With PBEsol, we obtain for O5 Sr1 W1 Zn1 in C2/c (remark: doubtful: two programs disagree under PBEsol) a hole mass (harmonic mean over directions) of 1.048 m_e.
With PBEsol, we obtain for ordered MgInI1.5Br0.5Cl in Fmmm a hole mass (harmonic mean over directions) of 0.451 m_e, a shear modulus (Hill average) of 15.53 GPa, a Young's modulus (Hill average) of 39.42 GPa, a highest zone-centre vibration of the computed cell of 362.5 cm⁻¹, a Poisson's ratio (Hill average) of 0.269 and a longitudinal speed of sound in a polycrystal of 3.343 km/s.
Calculations on Sn1 Sr1 Te2 in Cm with vdW-DF yield a hole mass (harmonic mean over directions) of 0.250 m_e.
With LDA, we obtain for PtN2O2 in R-3m (remark: doubtful) a hole mass (harmonic mean over directions) of 4.217 m_e.
With PBEsol, we obtain for As3 In5 O1 S2 in Pmm2 (remark: doubtful: the gap is so narrow that the bands may be inverted) a hole mass (harmonic mean over directions) of 0.234 m_e.
With r2SCAN, we obtain for Be1 Cd2 Hg1 S4 in Pmm2 (remark: doubtful) a hole mass (harmonic mean over directions) of 0.436 m_e.
With r2SCAN, we obtain for ordered CdSe0.2Te0.8 in I-4 a hole mass (harmonic mean over directions) of 0.213 m_e.
With r2SCAN+SOC, we obtain for AgIn4AlSe8 in P-42m (remark: doubtful) a hole mass (harmonic mean over directions) of 1.044 m_e.
Calculations on Ba2 O6 Pt1 Ti1 in Fm-3m with r2SCAN-L (remark: doubtful) yield a hole mass (harmonic mean over directions) of 2.129 m_e.
Calculations on ordered Sn0.5Ge0.25Si0.25 in P-4m2 with TASK yield a hole mass (harmonic mean over directions) of 0.072 m_e.
With PBEsol+D3, we obtain for In6Te3SeS2 in P1 a hole mass (harmonic mean over directions) of 0.241 m_e.
With PBEsol+D3(BJ), we obtain for ordered Ga0.5Al0.5Se0.5S0.5 in P3m1 a hole mass (harmonic mean over directions) of 0.368 m_e, a shear modulus (Hill average) of 22.23 GPa, a Young's modulus (Hill average) of 56.03 GPa, an elastic constant C11 of 109.1 GPa and an elastic constant C12 of 29.69 GPa.
Calculations on Ag2 Cs2 S4 Th1 in C2/m with mTASK (remark: doubtful) yield a hole mass (harmonic mean over directions) of 1.219 m_e.
With PBEsol, we obtain for As2 Be1 Si1 in Pna2_1 a hole mass (harmonic mean over directions) of 0.278 m_e, a shear modulus (Hill average) of 57.92 GPa, a Young's modulus (Hill average) of 140.6 GPa, a Poisson's ratio (Hill average) of 0.213 and a longitudinal speed of sound in a polycrystal of 6.192 km/s.
With PBEsol, we obtain for Ag2 S3 Si1 in C2/c a hole mass (harmonic mean over directions) of 1.433 m_e.
Calculations on Bi2 Br2 Ca1 Cd1 S4 in C2/m with PBEsol yield a hole mass (harmonic mean over directions) of 0.723 m_e, a shear modulus (Hill average) of 18.33 GPa, a Young's modulus (Hill average) of 47.61 GPa, a highest zone-centre vibration of the computed cell of 298.3 cm⁻¹, an energy of mixing from CaBiS2Br and CdBiS2Br in the C2/m structure of -13.47 meV/atom and a Poisson's ratio (Hill average) of 0.299.
Calculations on Ge1 O6 Sn1 Ti1 in P312 with PBEsol yield a hole mass (harmonic mean over directions) of 1.662 m_e, a shear modulus (Hill average) of 104.9 GPa, a Young's modulus (Hill average) of 269.5 GPa, an elastic constant C11 of 369.6 GPa and an elastic constant C12 of 153.1 GPa.
Calculations on O2 Rb2 Zn1 in I4/mmm with PBEsol yield a hole mass (harmonic mean over directions) of 2.063 m_e, a shear modulus (Hill average) of 12.33 GPa, a Young's modulus (Hill average) of 32.41 GPa, an elastic constant C11 of 38.32 GPa and an elastic constant C12 of 17.54 GPa.
With PBEsol, we obtain for ordered LiCaAs0.5P0.5 in P-4m2 (remark: doubtful) a hole mass (harmonic mean over directions) of 1.972 m_e.
With r2SCAN, we obtain for Bi2 Ca1 Li4 in R-3m a hole mass (harmonic mean over directions) of 0.217 m_e.
With r2SCAN+rVV10, we obtain for Ge1 Mg2 O4 Zn1 in Pmm2 a hole mass (harmonic mean over directions) of 0.780 m_e.
With PBEsol+U, we obtain for ordered PbS0.2Te0.8 in R3m a hole mass (harmonic mean over directions) of 0.782 m_e.
Calculations on Ba1 Mg1 O2 in P4/nmm with LDA (remark: doubtful) yield a hole mass (harmonic mean over directions) of 1.448 m_e.
Calculations on Hf1 N2 Zn1 in I-42d with HLE17 (remark: doubtful) yield a hole mass (harmonic mean over directions) of 1.254 m_e.
With TASK, we obtain for Au1 Br6 Cs1 in R-3 a hole mass (harmonic mean over directions) of 3.375 m_e.
Calculations on In2 N4 Sc1 Y1 in P4mm with r2SCAN yield a hole mass (harmonic mean over directions) of 0.748 m_e.
With mTASK, we obtain for Au2 Rb2 S4 Th1 in C2/m (remark: doubtful) a hole mass (harmonic mean over directions) of 0.596 m_e.
Calculations on Cd1 Pb1 Se2 in P4/nmm with GAM yield a hole mass (harmonic mean over directions) of 0.418 m_e.
Calculations on Al1 Ga1 Se4 Sr1 in Ama2 with rev-vdW-DF2 (remark: doubtful) yield a hole mass (harmonic mean over directions) of 0.694 m_e.
Calculations on ordered Ga0.875Al0.125Se in P3m1 with rVV10 yield a hole mass (harmonic mean over directions) of 0.147 m_e.
With HSE06, we obtain for F2 Ra2 Se1 in I4/mmm (remark: doubtful) a hole mass (harmonic mean over directions) of 0.880 m_e.
Calculations on ordered SrGe0.5Si0.5N2 in I-4 with r2SCAN yield a hole mass (harmonic mean over directions) of 1.315 m_e.